| formula | space group | case | method | remark | electron affinity [eV] | observed |
|---|---|---|---|---|---|---|
| MgBiS₂Br | - | film, in (100) orientation,, about 13 Å thick (on the ordered crystal's own axes), with La for the outermost Bi | MS-PBEl | - | 1.75 | - |
| MgZn2SSe2 | I-4m2 | (100) surface, 9.9 Å film | HSE06 | - | 3.37 | - |
| Pb₂CdSSe₂ | I4mm, tetragonal | (110) slab, 11.9 Å film | PBEsol | - | 4.13 | - |
| Cs2SbOF5 | I4mm | (100) surface, 6.3 Å film | PBEsol | - | 2.72 | - |
| alpha-cristobalite SiO2 | P41212 | (001) surface, 8.8 Å film | LDA | - | 4.66 | SiO2 (amorphous): electron affinity 0.9 eV (298 K) |
| BaO | - | film, in (10-10) orientation,, about 8 Å thick, with Ca for the outermost Ba | r2SCAN | - | 1.75 | - |
| Rb₂PoCl₆ | I4/m, tetragonal | (101) slab, 17.9 Å film | HSEsol | - | 3.12 | - |
| NaLaSe₂ | R-3m, rhombohedral | (11-20) slab, 13.0 Å film | TASK | - | 1.55 | - |
| ZnCN2 | I-42d | (110) surface, 6.2 Å film | r2SCAN+D3(BJ) | doubtful: the cells may differ in a second way, such as a distortion that only some of them made, so their differences needn't come from the stated change | 2.45 | - |
| PtTeCl₂ | - | neutral Pt vacancy defect in a sheet, 32-atom cell | SOGGA | doubtful | 5.46 | - |
| InAlS₂ | C2, monoclinic | (100) slab, 20.0 Å film | mBEEF | - | 3.54 | - |
| SiC | R3m, rhombohedral | two-dimensional crystal, 2 layers | r2SCAN+rVV10 | doubtful | 2.64 | SiC (4H, P63mc): electron affinity 3.7 eV (approximate) |
| RbCdGeAs₂ | P-1, triclinic | (110) slab, 12.5 Å film | HSE06 | - | 2.47 | - |
| In₂PAs | Cm, monoclinic | (010) slab, 8.5 Å film | LDA | - | 4.15 | - |
| CsKS | P4/nmm, tetragonal | (100) slab, 10.1 Å film | r2SCAN | - | 0.77 | - |
| In₂SnMoO₈ | Cmmm, orthorhombic | (010) slab, 10.4 Å film | WC | - | 6.31 | - |